Simulation summary

| formula | space group | case | theory | result |
|---|---|---|---|---|
| rhombohedral SnPbSSe | R3m | ε_biax = -0.8% in the (0001) plane | GGA-PBEsol | a 4.154 Å; lattice parameter c 20.69 Å; ρ 7.042 g/cc; ⟨dNN⟩ 2.917 Å; shortest Se nearest-neighbour distance 2.961 Å; maximum first-shell Se–neighbour separation r_max 3.028 Å |
| orthorhombic EuLa3Rh2Al14 intermetallic | Imm2 | - | PBE+U | a 6.155 Å; cell length b 6.160 Å; lattice parameter c 22.03 Å |
| hexagonal Tb8MnTl3 intermetallic | P63mc | - | GGA-PBE | a 10.45 Å; lattice parameter c 7.107 Å |
| rhombohedral molybdenum tin sulfide MoSn3S8 | R-3m | ε_biax = -1% in the (0001) plane | GGA-PBE | a 7.425 Å; lattice parameter c 17.84 Å; ρ 4.144 g/cc; ⟨dNN⟩ 2.508 Å; shortest Sn nearest-neighbour distance 2.612 Å; maximum first-shell Sn–neighbour separation r_max 2.617 Å |